Calculated properties

wurtzite AlN with Ga on 4.17% of the cation sites and Gd on 4.17% of the cation sites, stress-free, one quasi-random Al44Ga2Gd2N48 cell, single domain by LDA (remark: the same calculation in r2SCAN+rVV10 missed its lab check) => 33 component of the piezoelectric strain tensor d 6.6 pm/V, 31 component of the piezoelectric strain tensor d -2.8 pm/V, 15 component of the piezoelectric strain tensor d -3.7 pm/V, d33,f (clamped film, along c) 4.70 pm/V
transition state in the aqueous oxidation of the Si-Ge bond of Si(GeH3)3-GeH3 (a cluster model of SiGe) by peracetic acid with HF, 3 further explicit waters, etchant at 1 mol/L, its parts already together, one-step oxidation; at this point: Si-O forms, Ge-O forms, Si-Ge breaks, O-O breaks and 3 H transfers by B3LYP-D4/C-PCM => r(Si–Ge_leaving) 2.465 Å, imaginary frequency magnitude 393 cm⁻¹, interatomic distance r(Si-O) for the developing bond 1.877 Å, ∠(incoming group···central atom–leaving group) 74 degrees
a-InGaO (In:Ga = 2:1), O atom (bonded to 4 In; 2.90 Å from the defect) at an O vacancy (charge +2; the missing O was bonded to 3 In; nearest metals In at 1.8 Å, In at 2.1 Å, In at 2.5 Å, In at 3.3 Å and Ga at 3.3 Å) by LAK on r2SCAN geometries (remark: such values missed their lab check; a learned potential made the glass; includes a lasting rearrangement of the glass; the sign means little, as η is near 1) => ¹⁷O NMR quadrupolar coupling parameter C_Q 1.40 MHz
niobium trialuminide [I4/mmm], D0₂₂ structure, compressive loading in the [100] direction, remaining stresses relaxed by r²SCAN => length of the most stretched Nb–Al bond at 10% compressive strain 2.978 Å